First-principles data

Q: What does r2SCAN+rVV10 with HSE06 band edges give for substitutional Mg on the Cu site (MgCu) in sulvanite Cu₃NbTe₄ (space group P-43m) (remark: further charges may be stable)?
A: The transition level above valence band (+1/0) is 1.02 eV and the transition level below conduction band (+1/0) is 0.50 eV.

Q: What does r2SCAN+rVV10 give for a (10-1) slab of LaY₅Sb₆ (space group C2/m) (terminated by LaY₅Sb₆ over LaY₅Sb₆)?
A: The surface energy is 0.72 J/m2.